r²SCAN+U+rVV10 run on CdMnH2F8 (space group C2/m, no. 12) finished: Vzz at the H nucleus = 2.34 ×10²¹ V/m², η of the EFG at H = 0.06, H NQCC (absolute value) = 0.162 MHz, highest H NQR frequency = 0.124 MHz